First-principles data

crystal & system & functional & remark & result \\
\hline
reaction Ni(iPr-dad)2* → Ni(CH3CH(CH2)NCHCHNCH(CH3)CH3)(iPr-dad)* + H* on Ni-terminated δ-Ni2Si(100) (axes b < a < c) & iPr-dad: 1,4-diisopropyl-1,4-diazabutadiene & RPBE//rev-vdW-DF2 & the barrier may be too low, as DFT didn't follow the whole path & energy of the activated complex relative to the reactant in the gas phase 1.20 eV \\
an extra Ta atom in amorphous Ti42Si8N50 & relaxed from the largest voids, mean over sites & PBEsol on r²SCAN geometries & the same calculation in r2SCAN missed its lab check; a learned potential made the glass; single hops understate the barrier to diffusion & energy barrier of the most facile single hop 1.79 eV; solution energy at the saddle point of the lowest-barrier hop, relative to bulk Ta 1.04 eV \\
gas-phase reaction W(NtBu)2(NMe2)2 + HF → W(NtBu)2F(NMe2) + HNMe2 & - & transition-state theory on ωB97M(2)//PBE0-D3(BJ) & not checked against measurements; the reactants first form a complex; the barrier from the reactants' complex may be much higher & decadic logarithm of the rate per molecule (s⁻¹) at T = 200 °C with 100 Pa of the co-reactant 4.5; decadic logarithm of the rate per molecule (s⁻¹) at T = 300 °C with 100 Pa of the co-reactant 4.1; decadic logarithm of the rate per molecule (s⁻¹) at T = 400 °C with 100 Pa of the co-reactant 3.7 \\
bare α-MoO3(010) & ligand transfer O* + BBr3 → O-BBr2* + Br*, which hands Br to a top Mo atom (originally bonded to 6 O), 1.29 nm² cell & RPBE//r²SCAN+rVV10 & not checked against measurements; a higher saddle may lie on the way; the saddle covers only part of the step; the slab may be too thin & Ea,rev 0.20 eV \\
2H-WS2 (P63/mmc) with N on 2.08% of the S sites (7.7×10²⁰ cm⁻³) & bulk layered crystal, periodic array of neutral dopants, at the undoped r2SCAN+rVV10 lattice, no spin-orbit coupling & r²SCAN on r²SCAN+rVV10 geometries & the same calculation in HSE06 missed its lab check & rigid-band optical effective mass of the undoped host along the c axis at the same hole density 0.957 mₑ; hole optical effective mass perpendicular to c from the rigid bands of the pristine host at equal carrier density 0.728 mₑ \\
gas-phase dissociative ionization e⁻ + GeCl4(NHMe2) → GeCl3(NHMe2) + Cl⁺ + 2 e⁻ & - & r²SCAN-D4//ωB97X-D3(BJ) & not checked against measurements & 0 K thermochemical threshold energy 16.20 eV \\
gas-phase reaction Ru(thd)2(CO)2 + NH3 → Ru(NH2)(thd)(CO)2 + Hthd & thd: 2,2,6,6-tetramethyl-3,5-heptanedionato & PBE0-D3(BJ) & not checked against measurements; the barrier from the reactants' complex may be much higher & enthalpy of activation at 298 K (one step, relative to separated reactants) 135.6 kJ mol⁻¹; activation entropy ΔS‡ at 298 K and 1 bar, elementary step, referenced to the isolated reactants -150 J/(mol K) \\
[TeF6]²⁻(aq) & singlet with an octahedral ligand arrangement & B3LYP-D4/C-PCM with no outer waters & - & minimum bond length r_min(Te–F) 2.115 angstrom; longest bonded Te–F distance 2.123 angstrom \\